SiO2 with an underlying Si3N4 layer, Si atom (bonded to 1 O at 1.64 Å and 3 N at 1.75 to 1.78 Å; 3.6 Å from the defect's centre; 1.6 Å into the amorphous Si3N4 from the interface) at an N vacancy with added Cl (charge +2; 1.9 Å into the amorphous SiO2 from the interface) in a stack
functional: HSE06 ΔSCF
remark: atoms' shifts narrowly missed their lab check; one small model of the interface; atoms move off their sites; the frozen core made Si's shifts 12% too large in test molecules
core-level Si 2p binding-energy shift (relative to the mean line inside the amorphous Si3N4 without the defect): 2.02 eV

the third transition state in the aqueous cleavage of the Si-N bond of Si(NH2)2(OH)-NHSiH3 (a cluster model of silicon nitride) by F⁻, 4 further explicit waters, etchant at 1 mol/L, associative path; at this point: Si-N breaks and H transfer
functional: B3LYP-D4/C-PCM
Si-N distance (bond to the leaving group): 2.426 Å
magnitude of the imaginary frequency: 142 cm-1

an extra O atom in amorphous Ti42Si8N50, in one cell, at the most stable site, with nearby atoms Si 1.67, Ti 2.08, Ti 2.23 Å away, without zero-point energy
functional: RPBE on rescaled r2SCAN geometries
remark: not checked against measurements; the glass itself settled at a site, which makes this unsure; a most stable site has a host atom moved to another place, and a lower one may have been missed; a learned potential made the glass
solution energy at the most stable site (per atom, from triplet O2 gas): -4.37 eV

amorphous InGaZnO_x (In/Ga/Zn molar ratio 3/1/2), Ga atom (bonded to 4 O; 3.28 Å from the defect) at an O vacancy holding two H (charge 0; as two H on metals; the missing O was bonded to 1 In and 2 Zn; nearest metals Zn at 2.0 Å, In at 2.0 Å, Zn at 2.3 Å, In at 3.2 Å and Ga at 3.5 Å)
functional: DFT (r2SCAN)
remark: not checked against measurements; a learned potential made the glass; with the core hole its sign may differ
initial-state Ga 1s binding-energy shift (relative to its element's mean in the defect-free film): 0.28 eV
initial-state Ga 1s binding-energy shift (relative to the same atom without the defect): 0.00 eV

Si dangling bond (backed by three Si) with P in place of the Si near the interface of SiO2 on Si0.75Ge0.25(001) strained to Si, 0.8 angstroms inside the Si0.75Ge0.25 from interface 2
functional: HISS
remark: one site in one model; not checked against measurements
passivation reaction energy (negative if exothermic) exchanging atoms with black P and Si (Fermi level at mid-gap of Si0.75Ge0.25): -1.30 eV

InAlP2 (P-4m2) doped with zinc to 6.8×10²⁰ cm⁻³ (6.25% of the indium sites), atomically ordered alloy, neutral dopants on a regular lattice, r2SCAN cell of the dopant-free crystal, SOC off
functional: TASK on r2SCAN geometries
remark: not checked against measurements
number of free holes per dopant: 1

non-crystalline In-Ga oxide of metal composition In:Ga = 2:1, O atom (bonded to 3 In and 1 Ga at 1.93 to 2.44 Å), quenched sample no. 6, free of defects
functional: r2SCAN with semicore states
remark: such values missed their lab check; a learned potential made the glass
quadrupole coupling C_Q of ¹⁷O: 2.16 MHz

hexagonal wurtzite-phase CdSe, space group P6₃mc (No. 186), with Cl on 6.25% of the Se sites (1.1×10^21 cm^-3), periodically repeated neutral impurity, at the pure host's r2SCAN+rVV10 lattice constants, SOC not included
functional: TASK on r2SCAN geometries
remark: not checked against measurements
Fermi level above the conduction band edge: 1.278 eV

RuO4 on a Si(100)-(2×1) slab whose dimer atoms each carry one F, adsorbed as the whole molecule, 0.85 per square nanometre
functional: rev-vdW-DF2//r2SCAN+rVV10
remark: not checked against measurements; at best metastable, as a reacted form is lower in r2SCAN+rVV10
adsorption energy (negative if bound): -0.39 eV

ZnInGaO4 (indium gallium zinc oxide) [R3m], vacancy on the O sublattice, modeled as an ordered structure, defect of charge +2 at the oxygen site surrounded by 1 Ga and 3 In atoms
functional: HSE06 (partly with r2SCAN force constants) + T-matrix
remark: not checked against measurements; the defect's scattering is probably a little low; a charged defect's resonance can depend on the cell's size; the real, disordered material conducts heat much less well; a lower structure may have been missed; this charge state may not be the stable one
lowest resonant phonon-scattering frequency (sharp or broad, from the scattering phase shifts): 2.5 THz

MgO (magnesium oxide), defect pair of a Ti dopant on a Mg site and a Sc dopant on a Mg site, charge +1, spin 1, about C2v symmetry, nucleus: Ti with 6 O at 2.13 to 2.16 Å, part of the defect and with the most spin
functional: r2SCAN on HSE06 geometries
remark: transition-metal guests' couplings missed their lab check; much of the isotropic part may be the PAW potential's error; the orbital term is left out, and may be large; in a test radical the isotropic part was over 25% off the all-electron value
isotropic ⁴⁷Ti hyperfine coupling a: 17.7 MHz

the gas-phase dissociative electron attachment e⁻ + TeMe(NHtBu) → Te(NHtBu)⁻ + CH3
functional: PBE0-D3(BJ)//ωB97X-D3(BJ)
remark: not checked against measurements
thermochemical threshold energy at 0 K: 0.60 eV

otherwise bare anatase TiO2(001) slab carrying 1.6 adsorbed HF per nm², reaction HF(g) → HF(surface, split or whole), lateral cell area of 1.28 nm²
functional: rev-vdW-DF2//r2SCAN+rVV10
remark: not checked against measurements; a rebuilt layer, which a real surface needn't reach; the starting surface has a lower form
mean reaction energy (from 0.8 per nm² up to this coverage): -2.34 eV

fluorinated monoclinic ZrO2(-111) carrying 18.0 F per square nanometre, etch step HBr(g) → Br (on 1 Zr) + H (on 1 O), with the surface's Zr-F and Zr-F formed, and O-Zr and Zr-F parted (HBr splitting its H-Br bond, starting over Zr and O), periodic slab with a lateral area of 1.33 nm²
functional: r2SCAN+rVV10
remark: the surface is metastable, as it has a lower form
zero-point correction to the adsorption energy before reaction: 0.04 eV
zero-point correction to the reaction energy (from the separated reactants to the product): 0.14 eV

gas-phase protolysis of cyclopentadienylindium(I) with CH3CH2OH to In(CH3CH2O) + CpH
functional: ωB97X-D3(BJ)
activation entropy at 298 K and 1 bar (from separated reactants, singlet path): -147.4 J/(mol K)
zero-point contribution to the activation enthalpy (from separated reactants, singlet path): -10.4 kJ/mol

bixbyite In2O3 [Ia-3], N on O's site next to a vacancy of In, charge 0, spin 1, on the In site with 6 O at a mean 2.19 Å, about C1 symmetry, nucleus: O with 4 In at 2.17 to 2.22 Å, 2.91 Å from the atom with the most spin
functional: hybrid DFT (HSE06)
principal ¹⁷O hyperfine value (smallest in size): -4.68 MHz
principal ¹⁷O hyperfine value (middle in size): -6.46 MHz
principal ¹⁷O hyperfine value (largest in size): -10.3 MHz
core-polarization part of the isotropic ¹⁷O hyperfine coupling: 1.77 MHz